compound & case & functional & remark & average initial-state Ga 2p core-level shift (CLS, binding-energy scale) from pristine bulk for 2 atoms in the shell 2.7 Å from the defect center, lower in value of the shell's 2 environments [eV] & Ga 2p BE(defective) − BE(pristine), initial state only, 2-atom mean for the higher-valued of 2 kinds of site at 2.7 Å from the defect centre [eV] & ΔE$_B$(Ga 2p) w.r.t. perfect bulk (initial-state approx., 1 atom, 3.6 Å from defect center) [eV] & ΔE$_B$(Ga 2p) w.r.t. perfect bulk (initial-state approx., 1 atom, 3.9 Å from defect center) [eV] & ΔE$_B$(Ga 2p) w.r.t. perfect bulk (initial-state approx., 1 atom, 4.0 Å from defect center) [eV] \\
\hline
gallium mononitride (GaN) & Li$_\text{i}$-Be$_\text{Ga}$ associate, defect charge of 0 & r2SCAN & such values missed their lab check, which had only other elements & 0.10 & 0.26 & 0.17 & -0.11 & -0.12 \\